DFT results

single Ge_Al defect 2.9 Å beneath the Al-terminated NiAl(100) surface by RPBE on rescaled rev-vdW-DF2 geometries (remark: the same calculation in rev-vdW-DF2 missed its lab check on pure metals; the clean slab may be magnetic) => substitution energy (Ge taken from solid Ge, Al returned to solid Al) 1.17 eV
TiN (titanium nitride) (space group Fm-3m, cubic), random distribution of Al on the Ti sublattice, 5.8 per 100 lattice sites, or 12% of the Ti sites by PBEsol => density 5.34 g/cm³, volume change from the perfect crystal with as many sites (uncertain by 0.5 points or more) -1.0 %
oxygen vacancy in amorphous In–Ga–Zn–O (In:Ga:Zn = 1:2:1), Fermi level at the conduction band minimum, against ½O2 by r2SCAN (remark: a learned potential made the glass; not checked against measurements) => standard deviation over samples of the formation energy at the most stable site (charge +2) 0.29 eV, standard deviation over samples of the formation energy at the most stable site (charge 0) 0.15 eV
methylated amorphous SiO2 with 2.8 × 10¹⁴ Si-CH3/cm² and 1.4 × 10¹⁴ OH/cm² (SiOCH model), reaction O-[C3H9Si]* + Hf(NMe2)4 → O-Hf(NMe2)3* + [C3H9Si]NMe2 (Hf(NMe2)4 = tetrakis(dimethylamido)hafnium) at a full inhibitor layer of (dimethylamino)trimethylsilane (bound by SiMe3(NMe2) + H* → SiC3H9* + C2H7N; 0.7 per nm²), 1.45 nm² cell by ωB97M-V//r2SCAN+rVV10 (remark: not checked against measurements; one patch of a glass that a learned potential made; the slab may have a lower form) => reaction energy (from the separated reactants to the adsorbed products) -1.05 eV, reaction energy (from the separated reactants to the separated products) -0.64 eV
gas-phase dissociative electron attachment e⁻ + SnMeEt → SnEt + CH3⁻ by PBE0-D3(BJ)//ωB97X-D3(BJ) (remark: not checked against measurements) => thermochemical threshold energy at 0 K 2.38 eV
GaN (gallium nitride), Ga-site Fe paired with the Ga vacancy, charge -2, spin 3, about C1 symmetry, nucleus: Ga with 4 N at 1.90 to 1.96 Å, 3.17 Å from the atom with the most spin by r2SCAN on HSE06 geometries => quadrupole coupling eQVzz/h of ⁶⁹Ga -16.1 MHz, net spin on the atom (in its Voronoi cell) 0.004 electrons
the reaction Nb(CH3)2* + H* → Nb(CH3)* + CH4* on Si-terminated NbSi2(10-12) by RPBE//rev-vdW-DF2 (remark: this method puts whole depositions too far uphill; a bond is so stretched that an adsorbate may be little more than its pieces) => reaction energy (each species adsorbed separately) -0.58 eV
reaction Co(EtCp)2* → Co(cyclo[C(CHCH3)CHCHCHCH])(EtCp)* + H* on Al/Co-terminated CoAl(110) by r2SCAN+rVV10//rev-vdW-DF2 (remark: the same calculation in rev-vdW-DF2 missed its lab check; the slab's lower magnetic state isn't used) => activation barrier from the adsorbed reactant 0.66 eV, energy of the transition state relative to the gas-phase reactant -1.14 eV
CuAu-type GaInAs2, antisite As on the In sublattice, net spin 0 μB at charge +2 and 1 μB at charge +1 by DD-r2SCAN (remark: such barriers missed their lab check, and real ones can be far lower) => classical capture barrier from the configuration-coordinate curves (electron capture at charge +2) 0.03 eV, Marcus capture barrier (electron capture at charge +2) 0.03 eV, classical capture barrier from the configuration-coordinate curves (hole capture at charge +1) 0.04 eV, Marcus capture barrier (hole capture at charge +1) 0.04 eV
single Sn atom on suspended 1H-MoS2 monolayer with three S-column vacancies surrounding a single ring by HSE06+rVV10 on r2SCAN+rVV10 geometries (remark: not checked against measurements; leaving the opening costs more) => barrier to pass through the sheet from where it lands 1.20 eV
gaseous WBr5, name: tungsten pentabromide by ωB97M-V without VV10//ωB97X-D3(BJ) (remark: not checked against measurements) => mean static electronic polarizability 24.3 Å³
bare (111) face of copper, reaction Ru(tmm)(CO)3 → Ru(tmm)(CO)2* + CO* (Ru(tmm)(CO)3 = tricarbonyl(trimethylenemethane)ruthenium) at a full inhibitor layer of pivalic acid (bound by tBuCOOH → C5H9O2* + ½ H2; 3.4 per nm²), less one molecule per cell,, 1.48 nm² cell, gas at 10 Pa by transition-state theory on rev-vdW-DF2//r2SCAN+rVV10 (remark: not checked against measurements; an unconfirmed saddle; the inhibitors move aside, over an unknown barrier; the product can fall back, so it assumes a further step that takes 1 s; with estimated vibrations) => log10 of the net rate per site in s⁻¹, ignoring competing reactions (150 °C) -6.7, log10 of the net rate per site in s⁻¹, ignoring competing reactions (250 °C) -8.0, log10 of the net rate per site in s⁻¹, ignoring competing reactions (350 °C) -8.8